transition-state theory on optB88-vdW//r2SCAN+rVV10 (no better than guessing on published processes) gives the initial uptake of MoO2Cl2 after the inhibitor aniline (100 Pa; a layer with a one-molecule gap in each cell wherever it stays) on clean Mo(110) vs. AlN(0001) with 75% of the top-layer Al atoms capped by NH2 and the other 25% by NH3 (precursor supplied at 10 Pa) (remark: r2SCAN+rVV10 missed its lab check on sticking probabilities; first steps on ideal surfaces, not a film's selectivity; the limits are for a further step that takes 1 s or no time; this approach missed its lab check on selectivity; uptake on AlN is rough; uptake on Mo(110) may be too high) a lower limit of log10 r_uptake(Mo(110)) − log10 r_uptake(AlN) at 250 °C of 3.0, a lower limit of log10 r_uptake(Mo(110)) − log10 r_uptake(AlN) at 400 °C of 3.7, a lower limit of log10 r_uptake(Mo(110)) − log10 r_uptake(AlN) at 550 °C of 4.0, an upper limit of the log10 uptake-rate ratio Mo(110)/AlN at 250 °C of 6.0, an upper limit of the log10 uptake-rate ratio Mo(110)/AlN at 400 °C of 5.9 and an upper limit of the log10 uptake-rate ratio Mo(110)/AlN at 550 °C of 5.9.